Simulation summary

| Formula | Space group | Functional | Formation energy from the elements [eV/atom] |
|---|---|---|---|
| WRu3AlGa | I4/mmm | GGA-PBEsol | -0.36 |